First-principles data

| formula | space group | system | theory | remark | result |
|---|---|---|---|---|---|
| Ti2Rh | I4/mmm | -0.5% biaxial strain in the (100) plane | r²SCAN | - | softest optical mode frequency at q = 0 (negative if unstable) 176.1 1/cm |
| L12 trinickel aluminide | - | - | HISS | - | softest optical mode frequency at q = 0 (negative if unstable) 221.0 1/cm |
| dhcp Pd | P63/mmc | +0.8% uniaxial strain along [11-20] | GFN1-xTB (tight binding) | without LO-TO splitting | maximum zone-center phonon frequency (no LO-TO splitting) 190 1/cm |
| Ba2LiCu | P4/mmm, No. 123 | - | r²SCAN | doubtful | average electron speed at the Fermi level 3.413 10⁵ m/s |
| Ta3Nb5Pt2 | Amm2 | +1.2% shear strain between [010] and [100] | PET-MAD-S 1.6 (machine-learned potential) | - | E_strain 0.584 meV/atom; stress in shear 0.911 GPa |
| Na4BaAs2 | R-3m, No. 166 | - | PBEsol+D3(BJ) | - | calculated minimum vertical band gap 0.758 eV |
| Y2AuGe | Amm2, No. 38 | - | r²SCAN | - | density of electronic states g(E) within roughly 0.2 eV on either side of the Fermi level 0.355 states/eV per atom; average electron speed at the Fermi level 4.101 10⁵ m/s |
| Pt4GaSn | P4/mmm, No. 123 | - | GGA-PBEsol | - | incompressibility 181 GPa |
| NiAgBi4 | P4/mmm, No. 123 | - | LDA | - | volume 25.4 Å³ per atom |
| NbW3CN3 | P3m1, No. 156 | - | GGA-PBEsol | - | incompressibility 382 GPa |
| Pb4Bi | P-3m1 | - | PET-OMat-S (machine-learned potential) | without LO-TO splitting | maximum zone-center phonon frequency (no LO-TO splitting) 56 1/cm |
| WPt3 | P4/mmm | - | PET-OMAD-S (machine-learned potential) | - | incompressibility 277 GPa |
| SrSc2TiO6 | P-3m1, No. 164 | - | GGA-PBEsol | - | incompressibility 151 GPa |
| MgMnCo4Au2N2 | I4/mmm, No. 139 | - | HSE | - | net magnetic moment μ 1.09 μ_B/atom |
| Ga3AlSbN3 | Pm, No. 6 | - | MACE-MPA-0 (machine-learned potential) | - | formation energy per atom -0.35 eV atom⁻¹ |
| RbO2Cl | Cmcm, No. 63 | - | HSE | - | calculated VBM–CBM gap 4.22 eV |